| Formula | Space group | experiment | Functional | Result |
|---|---|---|---|---|
| PtSnS3 | Pnma, #62 | - | r²SCAN+rVV10 | density ρ 6.58 g cm⁻³; cohesive energy Ec 4.20 eV per atom; electronic DOS g(EF) 0.065 per eV per atom |
| La3TiN4F | I4/mcm, #140 | - | r²SCAN | density ρ 6.53 g cm⁻³; energy relative to competing phases 9 meV atom⁻¹; cohesive energy Ec 6.11 eV per atom |
| HgZnAsCl | Pna2_1, #33 | - | r²SCAN | density ρ 5.41 g cm⁻³; energy relative to competing phases 23 meV atom⁻¹; cohesive energy Ec 2.10 eV per atom |
| YB | R-3m, #166 | - | r²SCAN+rVV10 | density ρ 4.93 g cm⁻³; cohesive energy Ec 5.77 eV per atom; electronic DOS g(EF) 0.458 per eV per atom |
| NaCaI3 | R3c, #161 | - | r²SCAN | density ρ 3.74 g cm⁻³; energy relative to competing phases 25 meV atom⁻¹; cohesive energy Ec 3.07 eV per atom |
| orthorhombic CsPbCl3 | Pnma, #62 | density 4.24 g/cm³ (orthorhombic, 298 K) | r²SCAN+rVV10 | density ρ 4.29 g cm⁻³; energy relative to competing phases 10 meV atom⁻¹; cohesive energy Ec 3.39 eV per atom |
| CuS2 | Pnnm, #58 | CuS2 (pyrite type, Pa-3): density 4.24 g/cm³ | vdW-DF3-opt2 | density ρ 4.33 g cm⁻³; energy relative to competing phases -35 meV atom⁻¹; electronic DOS g(EF) 0.44 per eV per atom |
| Cu2GeO3 | P-1, #2 | - | r²SCAN | density ρ 5.68 g cm⁻³; energy relative to competing phases 96 meV atom⁻¹; cohesive energy Ec 4.44 eV per atom |
| CaLaInO2 | I4mm, #107 | - | r²SCAN | density ρ 4.80 g cm⁻³; energy relative to competing phases 270 meV atom⁻¹; cohesive energy Ec 5.22 eV per atom; electronic DOS g(EF) 0.27 per eV per atom |
| 1T-CrTe2 | - | - | r²SCAN | density ρ 6.34 g cm⁻³; energy relative to competing phases 23 meV atom⁻¹; cohesive energy Ec 3.03 eV per atom; electronic DOS g(EF) 0.44 per eV per atom |
| K2Na6PdGa | P4/nmm, #129 | - | r²SCAN | density ρ 1.66 g cm⁻³; energy relative to competing phases 36 meV atom⁻¹; cohesive energy Ec 1.61 eV per atom; electronic DOS g(EF) 0.44 per eV per atom |
| Tl2ZnSnS4 | I-42m, #121 | - | r²SCAN | density ρ 5.97 g cm⁻³; cohesive energy Ec 3.17 eV per atom |
| Zr8C2N3 | C2/m | - | r²SCAN | density ρ 6.64 g cm⁻³; energy relative to competing phases 97 meV atom⁻¹; cohesive energy Ec 6.99 eV per atom; electronic DOS g(EF) 0.48 per eV per atom |
| BaSrPtZn | R3m, #160 | - | rev-vdW-DF2 | density ρ 5.88 g cm⁻³; energy relative to competing phases 13 meV atom⁻¹; electronic DOS g(EF) 0.54 per eV per atom |
| Na2LuS2 | P-3m1 | - | r²SCAN+rVV10 | density ρ 3.76 g cm⁻³; energy relative to competing phases 32 meV atom⁻¹; cohesive energy Ec 4.26 eV per atom; electronic DOS g(EF) 0.17 per eV per atom |
| Sc2Sb | P4/nmm, #129 | - | r²SCAN+rVV10 | density ρ 5.09 g cm⁻³; energy relative to competing phases -31 meV atom⁻¹; cohesive energy Ec 4.66 eV per atom; electronic DOS g(EF) 0.62 per eV per atom |